Simulation summary

crystal, functional, remark, result
substitutional Sb at the Al site 2.5 Å below the Al/Sc-terminated Al3Sc(111) surface, r²SCAN+rVV10 on rescaled rev-vdW-DF2 geometries, the same calculation in rev-vdW-DF2 missed its lab check on pure metals, "energy change on replacing one aluminum atom with antimony drawn from gaseous SbH3 less 3/2 H2, the removed atom going to solid aluminum -1.18 eV; impurity segregation energy, E(this site) − E(same site type 4.9 Å deep) -0.28 eV"
Ru in place of one W atom 3.1 Å below the Si-terminated tetragonal WSi2(112) surface, r²SCAN+rVV10 on rescaled rev-vdW-DF2 geometries, the same calculation in rev-vdW-DF2 missed its lab check on pure metals, "E_f(Ru_W) with respect to solid Ru and W -0.58 eV; impurity segregation energy, E(this site) − E(same site type 5.1 Å deep) -0.18 eV"